First-principles data

Calculations on the band of the Ga-O stretch of OH bonded to Ga (one mode per cell) at the reacting site before the step O-H* + SiH3(NiPr2) → O-SiH3* + HNiPr2 on amorphous InGaZnO4 with 6.9 OH per nm² (1.2 nm² cell) with DFT-PBEsol (remark: not checked against measurements; one small patch, and a learned potential made the glass; rough, from few k-points) yield a per-cell infrared absorption intensity summed over x and y in the surface plane of 76 km/mol. Calculations on the reaction SiH3* + H* → SiH2* + H2(g) (elimination from an adsorbed fragment; the group's H leaves with the other site's H) at an atom of a step's edge and a top atom bonded to it (C-SiH3 and Si-H) on otherwise H-terminated 4H-SiC(0001) with bilayer steps (2.62 nm² cell) with transition-state theory on HSE06-D3(BJ)//r²SCAN+rVV10 (remark: not checked against measurements) yield a base-10 logarithm of the rate constant (s⁻¹) at 1100 °C, with the start of the path as the reference state of 2.2, a base-10 logarithm of the rate constant (s⁻¹) at 1350 °C, with the start of the path as the reference state of 4.0 and a base-10 logarithm of the rate constant (s⁻¹) at 1600 °C, with the start of the path as the reference state of 5.3. With transition-state theory on RPBE//r²SCAN+rVV10, we obtain for the etch step (*O)2Si(OH)2 + H2O(g) + H2O(g) → (*O)Si(OH)3 + *OH + H2O(g) (H2O breaking the Si-O back bond, with a second H2O as the proton's relay; once the site has reacted with 1 H2O) on amorphous SiO2 with a surface concentration of 1.4 free –OH sites/nm² (at the Si that starts bonded to O at 1.61, O at 1.63, O at 1.63 and O at 1.64 Å, whose 1.61 Å bond breaks, 1.45 nm² cell) (remark: r2SCAN+rVV10 missed its lab check on barriers; a higher saddle may lie on the way; one patch of a glass that a learned potential made; one site of one small amorphous model; the barrier may be largely the molecule's release from another site; the saddle may be that of another motion; the surface is metastable, as it has a lower form) a base-10 logarithm of the first-order rate constant in s⁻¹ for reaction of the adsorbed reactant at 25 °C of -31.4, a base-10 logarithm of the first-order rate constant in s⁻¹ for reaction of the adsorbed reactant at 250 °C of -12.2 and a base-10 logarithm of the first-order rate constant in s⁻¹ for reaction of the adsorbed reactant at 600 °C of -1.9. Calculations on a substitutional carbon impurity neighboring a substitutional arsenic impurity (C_Ge–As_Ge) in Ge (net spin 0 μB at charge +1 and 1 μB at charge 0) with DFT (r2SCAN) (remark: a lower electronic state was found; the pair isn't bound at some charges; from an extrapolated curve; such values missed their lab check) yield a lattice relaxation energy in charge state 0, starting from the relaxed structure of charge state +1 of 0.33 eV and a Huang-Rhys parameter for charge state 0, from the relaxed geometry of charge state +1 of 26. With rev-vdW-DF2//r²SCAN+rVV10, we obtain for the reaction O-H* + Sn(OMe)4 → O-Sn(OMe)3* + MeOH (first ligand exchange) on hydroxylated (111) surface of bixbyite-type In2O3, bearing 3.4 bridging OH groups per square nanometre (1.78 nm² cell) (remark: not checked against measurements) an adsorption energy before reaction, E(adsorbed) − E(separated) of -2.74 eV, a reaction energy after desorption of the gaseous product, relative to the separated reactants of -1.20 eV, a reaction energy at the most stable site found, from separated reactants to separated products of -1.45 eV, a pre-desorption reaction energy, from separated reactants to adsorbed products of -1.95 eV and an energy required to desorb the gaseous product of 0.75 eV. With r²SCAN+rVV10, we obtain for the etch step (*Si)(*SiH)SiBr2 + HBr(g) → (*SiH)SiBr3 + *SiH (HBr breaking the Si-Si back bond; once the site has reacted with 1 HBr) on Si(110), with one H on each top Si atom (1.25 nm² cell) (remark: not checked against measurements) an E_ads = E(surface + reactant) − E(surface) − E(reactant) of -0.27 eV and an energy change on forming the product from the separated reactants of -2.18 eV. With PBEsol at r²SCAN's lattice, we obtain for a silicon atom occupying a hafnium lattice site neighboring a nitrogen atom occupying an oxygen lattice site (Si_Hf–N_O) in ordered Hf0.5Zr0.5O2 (Pc) (polar orthorhombic phase, Hf and Zr in alternate (001) planes, charge +2, at a 4-fold site of O, C1 symmetry) a nitrogen–oxygen bond distance in the defect center of 1.363 Å and a ⟨d(Si–O)⟩ over 3 O neighbors of the defect Si of 1.665 Å. With r²SCAN ΔSCF, we obtain for a Ga atom (with a share of the trapped electrons; neighbours O at 1.87, 1.88 and 1.91 Å; nearest metal In at 2.58 Å; 2.49 Å from the defect) at interstitial H (charge -1; as a hydroxyl; nearest metals Zn at 2.4 Å, Ga at 2.5 Å, Ga at 2.5 Å, Ga at 2.6 Å and Zn at 3.3 Å) in amorphous 2:1:3 indium-gallium-zinc oxide (remark: not checked against measurements; a learned potential made the glass; metals trap two of the electrons, and in HSE06 such forms are almost never as stable as charge +1; includes a lasting rearrangement of the glass; without the cell's charged background, about 0.2 eV higher per unit of positive charge) a Ga 2p binding energy relative to the average for gallium in the defect-free film of -0.33 eV. With HSE06 on r²SCAN geometries, we obtain for an O atom (bonded to 3 In and 1 Zn; 3.40 Å from the defect) at an O vacancy with one H 2.1 Å away (charge -1; as H on metal; the missing O was bonded to 3 In and 1 Zn; the metals nearest to the vacant site are Zn at 1.7 Å, In at 1.7 Å, In at 2.1 Å, In at 2.6 Å and Zn at 3.6 Å) in amorphous 2:1:2 indium-gallium-zinc oxide (remark: such values missed their lab check; a learned potential made the glass; it may ionize in a larger cell; metals trap two of the electrons, and in HSE06 such forms are almost never as stable as charge +1) a ¹⁷O quadrupole coupling C_Q (eQV_zz/h) of -3.33 MHz. Calculations on a freestanding (001)-oriented Hf0.5Zr0.5O2 thin film 6 cation layers thick, cut from the ferroelectric orthorhombic Pca2_1 phase (polar axis c, Hf and Zr in alternate planes, 1×2 cell, with 2 × (OH⁻ added on the positive face and H⁺ added on the negative face), doped with 2 Nd for Hf and 1 O vacancy per 53 Å² cell, dopants in the outermost cation layer at the polarization's negative face) with r²SCAN on r²SCAN+rVV10 geometries (remark: the same calculation in r2SCAN+rVV10 missed its lab check; the doped film is only metastable with the dopants in the middle; includes a rearrangement of a face with the dopants in the middle) yield a neodymium segregation energy relative to the mid-slab position, negative values favorable of -0.584 eV per Nd. With r²SCAN on r²SCAN+rVV10 geometries, we obtain for an O atom (in C11H19O2; bonded to C, and to Hf of the surface; accepting an H bond from O; one of 2 alike) of reacted 2,2,6,6-tetramethyl-3,5-heptanedione (enol) (split into C11H19O2 (on Hf) and H (on O)) on hydroxylated m-HfO2(-111) slab with 2.3 singly coordinated and 2.3 bridge-bonded OH groups per nm² of surface (coverage 0.57 per nm²) (remark: other products may be lower) a Bader charge on O in the ground state of -1.28 e, a Bader charge of O with the core hole (hole charge included) of -0.76 e, a change in adsorbate Bader electron population from the ground state to the core-hole state (overestimates electron transfer) of 0.18 and a difference between the highest and lowest initial-state O 1s shifts of like atoms of 0.22 eV. Calculations on oxygen-doped P6₃mc AlN with 1.39% substitution on the nitrogen sublattice (6.7×10²⁰ dopant atoms/cm³) (periodic array of neutral dopants, at the undoped r2SCAN lattice, no spin-orbit coupling) with LAK on r²SCAN geometries (remark: not checked against measurements) yield a doping-induced valence band edge shift (aligned at the host cores) of -0.027 eV, an unfolded spectral weight of the valence band maximum of 98 %, an O character at the top of the valence band of 0.2 %, a dopant-induced CB edge shift (host-core reference) of -0.196 eV, a retained spectral weight at the conduction band minimum (CBM) of 87 % and a proportion of the CBM wavefunction residing on O of 4.0 %. With RPBE//rev-vdW-DF2, we obtain for SiCl4 at Ni-terminated Ni2Si(100) (δ phase, b < a < c axis convention) precovered by 13.4 Si per nm² (1.05 nm² cell) (remark: the same calculation in rev-vdW-DF2 missed its lab check on clean surfaces) an E_ads (negative if bound) of 0.26 eV. As measured, VC (Fm-3m) has a = 4.159 Å (B1 (NaCl), MC_x). Calculations on VC (Fm-3m) with DFT-PBEsol yield a cell length a of 4.118 Å. With DFT-PBEsol, we obtain for randomly distributed substitutional Sn on Ta sites in Ta (Im-3m) (6.0 per 100 lattice sites) a N(EF) of 1.1 states/(eV atom). With hybrid DFT (HSE06), we obtain for a beryllium atom occupying an aluminum lattice site (Be_Al) in corundum (Al2O3) (charge +1, spin 1, about C1 symmetry, nucleus: O with 3 Al at 1.81 to 1.86 Å, 2.63 Å from the atom with the most spin) a ¹⁷O isotropic hyperfine coupling constant of -4.88 MHz, an anisotropic ¹⁷O hyperfine coupling constant b (A∥ = a + 2b) of -3.88 MHz, a CQ(¹⁷O) of 3.37 MHz, an asymmetry parameter η of 0.16, an integrated spin magnetization in the atom's Voronoi volume of 0.054 electrons and a spin-up minus spin-down s occupation in the atom's PAW sphere of 0.002 electrons. Calculations on a single Hf adatom at an A step (with a square microfacet) of Pd(111) with transition-state theory on r²SCAN+rVV10 with PBEsol's prefactor (remark: this method missed its lab check on barriers; the adatom is metastable, as it's lower once it enters or rearranges the surface; the slab's magnetism may be an artefact; the prefactor is assumed, and may be tenfold off) yield an interlayer mass-transport rate per path, exchange mechanism, downward, at 25 °C of 2.4e+08 s⁻¹, an interlayer mass-transport rate per path, exchange mechanism, downward, at 100 °C of 1.5e+09 s⁻¹, an interlayer mass-transport rate per path, exchange mechanism, downward, at 250 °C of 1.2e+10 s⁻¹ and an interlayer mass-transport rate per path, exchange mechanism, downward, at 400 °C of 3.9e+10 s⁻¹. Calculations on the 1/2⟨111⟩ 71° mixed dislocation in Mo (Im-3m) (Burgers vector 1/2⟨111⟩, line along ⟨111⟩, glide plane (110), dipole array with cores 22 Å apart) with DFT-PBEsol (remark: not checked against measurements) yield an E_core (rc = b) of 0.574 eV/Å and a dislocation formation volume per unit length of 2.5 Å³/Å. With rev-vdW-DF2, we obtain for CpIr(COD)* -> CpIr(cyclo[CCH2CH2CHCHCH2CH2CH])* + H* on iridium(211) (cod: 1,5-cyclooctadiene) (remark: this method missed its lab check; an adsorbate's ring lies on the surface, and has nearly left its metal; the barrier may be far too high, as the path may not begin at the reactant's lowest pose) a transition-state energy relative to the adsorbed reactant of 1.06 eV. Calculations on P bound to the Al vacancy in Al3Ru2 (I4/mmm) (the lowest of the inequivalent Al sites, P next to 5 Ru and 5 Al) with DFT (r2SCAN) (remark: not checked against measurements) yield a binding energy Eb between the vacancy and the P interstitial (zero-point vibrations omitted, positive if binding is favourable) of 5.99 eV and an interstitial P–vacancy binding energy including zero-point energy (positive = attractive) of 6.01 eV. With r²SCAN+rVV10 on rescaled r²SCAN geometries, we obtain for I bound to the Al vacancy in AlNi (Pm-3m) (I next to 8 Ni and 6 Al, including the vacancy's formation, I taken from I2 gas, removed Al referred to the pure element) (remark: not checked against measurements) an energy of solution ΔE_sol (ZPE not included) of 5.04 eV and a dissolution energy with r2SCAN zero-point correction of 5.06 eV. With hybrid DFT (HSE06), we obtain for interstitial O near the interface of amorphous Al2O3 on amorphous InGa3Zn2O8 (2.2 Å into the amorphous InGa3Zn2O8 from interface 1, bonded to 1 Al + 1 In + 1 Zn at charge +2, bonded to 2 Al + 1 Ga + 1 Zn at charge -2) (remark: one site in one model; a metastable level; the defect moves or rebonds away from this site; not converged with the cell's size; this method missed its lab check; includes rebonding) a mass-weighted structural difference between the equilibrium geometries in charge states +2 and +1 of 14.5 amu^½ Å. With r²SCAN+rVV10, we obtain for the reaction Si-N + CH3OH → Si-OCH3 + H-N of one molecule with one Si-N bond in a-Si2N2O (at one 1.73 Å bond picked for a low transition state, with the attacked Si bonded to 1 O and 3 N, and the leaving N to 3 Si at angles of 93° and 156° to the bond) (remark: this method missed its lab check on reaction energies; a learned potential made the glass; the attacked bond doesn't fully break) a ΔG_rxn (25 °C, each gas at 1 bar) of 0.69 eV, a ΔG_rxn (400 °C, each gas at 1 bar) of 1.45 eV and a ΔG_rxn (900 °C, each gas at 1 bar) of 2.43 eV. Calculations on an aluminum atom occupying a silicon lattice site neighboring an aluminum atom occupying a silicon lattice site (Al_Si–Al_Si) in ZrSiO4 (I4_1/amd) (charge -1, spin 1/2, about Cs symmetry, nucleus: Al with 4 O at 1.70 to 1.81 Å, part of the defect, 1.81 Å from the atom with the most spin) with PBEsol on HSE06 geometries (remark: this charge is never the stable one) yield an integrated spin magnetization in the atom's Voronoi volume of -0.005 electrons.